Computed values

InGaZnO4 (amorphous, low density, 4.75 g/cm³), Zn atom (bonded to 5 O; 2.43 Å from the defect) at interstitial H (charge +1; as a hydroxyl; nearest metals Zn at 2.3 Å, Zn at 2.4 Å, In at 2.6 Å, Zn at 2.7 Å and Ga at 2.9 Å)
functional: HSE06 on r2SCAN geometries
remark: such values missed their lab check; a learned potential made the glass
quadrupole coupling C_Q of ⁶⁷Zn: -16.4 MHz